r2SCAN meta-GGA gives migration of the Zn interstitial in bixbyite O₃Y₂ (charge state +2) (remark: this method missed its lab check) a migration barrier (in all three dimensions) of 0.72 eV.

CCSD(T) embedded in RPA+ predicts that migration of the Zn interstitial in zincblende BN (charge state 0) (remark: At the highest saddle the closed shell isn't the lowest electronic state; A doubles amplitude reaches 0.17, so one determinant may be a poor start; this method missed its lab check) has a migration barrier (in all three dimensions) of 4.34 eV.

RPA+ on r²SCAN's orbitals gives migration of the Zn interstitial in rocksalt MgO (charge state 0) (remark: this method missed its lab check) a migration barrier (in all three dimensions) of 0.87 eV.

r2SCAN meta-GGA predicts that migration of the K interstitial in θ-Al₂O₃ in #12 (charge state +1) has a migration barrier (along [0 1 0]) of 0.74 eV, a upper bound on the migration barrier (within the (0 0 1) plane) of 3.02 eV and a upper bound on the migration barrier (in all three dimensions) of 3.27 eV.

r2SCAN meta-GGA predicts that diffusion of Si-site As via Si vacancies in diamond-cubic Si in #227 (charge state 0, unpaired electrons: 1) has a migration barrier (in all three dimensions) of 1.13 eV and a top of the highest hop in which the guest moves of 1.09 eV.

r²SCAN+rVV10 on a learned potential's paths gives V_O migration in O₈Pb₂Ti₃ in #12 (ion charge: -2, path: the easiest) a migration barrier of 0.79 eV.

CCSD(T) embedded in RPA+ predicts that migration of the F interstitial in 4H-CSi (charge state +1) (remark: The region's orbitals weren't clearly set apart from the rest in both structures, so the two regions may not be alike; this method missed its lab check) has a migration barrier (within the (0 0 1) plane) of 1.76 eV.

CCSD(T) embedded in RPA+ predicts that C migration by the interstitial mechanism in AlAs (zinc-blende, charge 0, unpaired electrons: 2) (remark: The search reached its limit of time before it had tried every likely hop, so a lower path is likelier than usual; If the spin changes on the way, to 0 unpaired electrons, the barrier in r2SCAN could be as low as 0.93 eV; If the spin changes on the way, to 0 unpaired electrons, the barrier in HSE06 could be as low as 0.80 eV) has a migration barrier (in all three dimensions) of 1.48 eV.

CCSD(T) embedded in RPA+ predicts that migration of the N interstitial in zincblende GaP (charge state 0, unpaired electrons: 1) (remark: The program warned of lost_moment; The region's orbitals weren't clearly set apart from the rest in both structures, so the two regions may not be alike; The program warned of embedding_orbital_count_uncertain and lost_moment) has a migration barrier (in all three dimensions) of 1.43 eV.

HSE06 hybrid DFT predicts that Mn migration by the interstitial mechanism in C (diamond-cubic, charge +1) has a migration barrier (in all three dimensions) of 1.98 eV.

HSE06 hybrid DFT gives migration of the N interstitial in zincblende GaSb in #216 (charge state 0, unpaired electrons: 1) (remark: The search reached its limit of time before it had tried every likely hop, so a lower path is likelier than usual; The final single points moved r2SCAN's barrier by +0.23 eV, so it depends on the k-points, or on which electronic state a run finds) a migration barrier (in all three dimensions) of 0.72 eV.

HSE06 on a learned potential's paths gives Zn migration by the interstitial mechanism in brannerite-type ZnV2O6 in C2/m (charge: 2, path: the easiest) a migration barrier of 0.43 eV.

HSE06 hybrid DFT gives migration of the Ag interstitial in zincblende InP in #216 (charge state +1) a migration barrier (in all three dimensions) of 0.48 eV.

HSE06 hybrid DFT predicts that migration of the Ag interstitial in rutile O₂Ti (charge state +1) (remark: this method missed its lab check) has a migration barrier (along [0 0 1]) of 0.58 eV.

r2SCAN meta-GGA predicts that migration of the Ge interstitial in β-N₄Si₃ in #176 (charge state 0) has a migration barrier (along [0 0 1]) of 0.07 eV.

r²SCAN on a learned potential's paths predicts that V_Al migration in Al₂Ti in #141 (path: the easiest) has a migration barrier of 1.06 eV.